compound & space group & case & functional & shortest Ge-Ge distance (among the unstrained crystal's neighbours, at the highest stress) [Å] & longest Ge-Ge distance (among the unstrained crystal's neighbours, at the highest stress) [Å] \\
\hline
Ge (germanium) & Fd$\bar{3}$m & [110] compression with full transverse and shear relaxation & r2SCAN meta-GGA & 2.39 & 2.44 \\